Calculated properties

YNi4P2 in P42/mnm, r2SCAN structure
functional: HSE06 + Boltzmann transport with a constant mean free path
remark: not checked against measurements
transverse Lorentz-force magnetoresistance Δρ/ρ (mean over three axes, B × MFP = 100 T nm): 2.8 %
transverse Lorentz-force magnetoresistance Δρ/ρ (mean over three axes, B × MFP = 1000 T nm): 54 %
orbital Δρ_∥/ρ_0 averaged over three axes at Bℓ = 100 T·nm: 1.2 %
orbital Δρ_∥/ρ_0 averaged over three axes at Bℓ = 1000 T·nm: 18 %

clean tungsten (110) surface, reaction [C4H10O3P]* + MoOCl4 → Cl* + [C4H10O3P]MoOCl3* at a full inhibitor layer of butylphosphonic acid (bound by BuPO3H2 → PC4H10O3* + ½ H2; 5.4 per nm²), less one molecule per cell,, 1.48 nm² slab cell, gas phase at 10 Pa
functional: transition-state theory on rev-vdW-DF2//r2SCAN+rVV10
remark: not checked against measurements; each molecule is taken to wait as the bound ion; from a constrained structure, not a true saddle; the adsorbed precursor is ionized, so this holds only at about one per cell; the reference layer relaxed to a lower form; with estimated vibrations
log10(k/s⁻¹) from the adsorbed state at 400 °C: 1.9